{"formula": "aqueous [Ba(C₆H₅O₇)(H₂O)₅]⁻ ion", "case": "dodecahedral, singlet, ligand bound by 1 alcohol OH and 2 carboxyl O, protonated at coordinated alcohol O; ligand, in any protonation state: citrate", "xc": "ωB97M-V/SMD//B3LYP-D4 with 12 explicit outer waters", "net IAO charge on the outer-sphere waters [e]": -0.23}
{"formula": "Ti(NH₂OH)(H₂O)₅³⁺ (aq)", "case": "octahedral, doublet, ligand bound by 1 O on N, protonated at amine N; ligand, in any protonation state: hydroxylamine", "xc": "ωB97M-V/SMD//B3LYP-D4 with 12 explicit outer waters", "net IAO charge on the outer-sphere waters [e]": 0.73}
{"formula": "aqueous [In(H₂PO₄)₃(H₂O)₃] complex", "case": "octahedral, singlet, ligand bound by 3 phosphoryl O, protonated at phosphoryl O ×6; ligand, in any protonation state: phosphate", "xc": "ωB97M-V/SMD//B3LYP-D4 with 12 explicit outer waters", "net IAO charge on the outer-sphere waters [e]": 0.42}